Computed values

1. H-terminated Si(111) (one H per surface Si atom), etch step (*Si)GeH2F + H2O(g) → *SiH + GeH2F(OH)(g) (H2O breaking the last Ge-Si back bond), 1.15 nm² cell: transition-state theory on HSE06-D3(BJ)//r2SCAN+rVV10 (remark: r2SCAN+rVV10 missed its lab check on barriers) base-10 logarithm of the reaction rate in s⁻¹ per unoccupied site, starting from the gaseous reactant at 1 Torr and 25 °C -21.8, base-10 logarithm of the reaction rate in s⁻¹ per unoccupied site, starting from the gaseous reactant at 1 Torr and 250 °C -11.5, base-10 logarithm of the reaction rate in s⁻¹ per unoccupied site, starting from the gaseous reactant at 1 Torr and 600 °C -5.8, log₁₀[k(25 °C)/s⁻¹] for reaction from the adsorbed complex -16.1, log₁₀[k(250 °C)/s⁻¹] for reaction from the adsorbed complex -4.3
2. amorphous SiO2 with 4.1 OH per nm², reaction O-H* + SiH4 → O-SiH3* + H2 (first ligand exchange), 1.45 nm² cell: transition-state theory on ωB97M-V//r2SCAN+rVV10 with a CCSD(T) cluster correction (remark: r2SCAN+rVV10 missed its lab check on barriers; one patch of a glass that a learned potential made) log₁₀ of the rate of crossing the barrier from the gas, per free site, in s⁻¹, at p = 1 Torr and T = 100 °C -17.0, log₁₀ of the rate of crossing the barrier from the gas, per free site, in s⁻¹, at p = 1 Torr and T = 200 °C -13.0, log₁₀ of the rate of crossing the barrier from the gas, per free site, in s⁻¹, at p = 1 Torr and T = 300 °C -10.4, log₁₀ of the rate of crossing the barrier from the gas, per free site, in s⁻¹, at p = 1 Torr and T = 400 °C -8.5, lg(k/s⁻¹), adsorbed state → TS, at 100 °C -12.1, lg(k/s⁻¹), adsorbed state → TS, at 200 °C -7.2